At the r2SCAN meta-GGA level, the strontium arsenide(0001) surface in P-3m1, #164 (6.7 Å film) shows an electron affinity of 1.64 eV.

At the r2SCAN+D3(BJ)-ATM+SOC level, the (101) surface of Zr2N2O in I4/mmm (7.5 Å film) shows an electron affinity of 2.42 eV.

At the r2SCAN meta-GGA level, the ordered Ga0.5Al0.5N(100) surface in Pna21, #33 (8.2 Å film) shows an electron affinity of 3.32 eV.

At the r2SCAN meta-GGA level, the YScCSe(11-20) surface in P63mc, #186 (9.0 Å film) shows an electron affinity of 3.50 eV.

At the mBEEF level, the (010) surface of Cd2HgSe2Te in Imm2 (11.1 Å film) shows an electron affinity of 4.62 eV.

According to rVV10, a 2D sheet of ordered MgBr0.5I1.5 in Pm, #6 (1 layer) has an electron affinity of 2.94 eV.

According to PBEsol+D3(BJ), the Ga2AlN2P(100) surface in Imm2, #44 (10.2 Å film) has an electron affinity of 3.79 eV.

At the DFT (PBEsol) level, the ordered In0.25Ga0.75P0.25As0.75(11-20) surface in R3m, #160 (6.1 Å film) shows an electron affinity of 4.83 eV.